Calculated properties

Calculations on Mo substituting for Si at the (011) twin boundary in MnP-type NiSi (1.51 solute atoms per nm²) with PBEsol + Landauer transport (remark: the same calculation in r2SCAN missed its lab check on pure metals' clean boundaries; the solute hardly binds there; the solute's site lies off the boundary plane; the solute changed the boundary's structure; may not be converged) yield an added area-specific resistance vs. the undoped boundary of 0.15 fΩ m², a resistance-area product of 1.93 fΩ m², an average electron reflection coefficient of 52.4 % and a ballistic Landauer conductance per unit area of 0.2717 ×10¹⁵ S/m².

Calculations on Ag occupying Ti sites at the (113) twin plane in C54 TiSi2 (solute density 2.79 per nm², axis labels chosen so that a < b < c) with LAK + Landauer transport (remark: the same calculation in r2SCAN missed its lab check on pure metals' clean boundaries; may not be converged) yield an added area-specific resistance vs. the undoped boundary of 0.28 fΩ m², a resistance-area product of 1.94 fΩ m², an average electron reflection coefficient of 54.0 % and a ballistic Landauer conductance per unit area of 0.2780 ×10¹⁵ S/m².